First-principles data

Calculations on Zn_Hf near the a-HfO2/a-InGaZn4O7 interface (site in the amorphous HfO2 film, 1.7 Å off interface 1, CN = 7 (O)) with hybrid DFT (HSE06) (remark: one site in one model; shallow levels aren't counted; includes a wider rearrangement of the stack) yield a stable charge with the Fermi level at the VBM of amorphous InGaZn4O7 of -1 e and a stable charge with the Fermi level at the CBM of amorphous InGaZn4O7 of -2 e. Calculations on an O vacancy with 2 N in place of 2 O beside it near the interface of amorphous Al2O3 on amorphous InGaZn4O7 (0.1 Å into the amorphous Al2O3 from interface 1) with DFT (r2SCAN) (remark: one site in one model; shallow levels aren't counted; involves a charge at which two N have bonded as N2 or its anion; the defect moves or rebonds away from this site; includes a wider rearrangement of the stack) yield a stable charge with the Fermi level at the VBM of amorphous InGaZn4O7 of 6 e.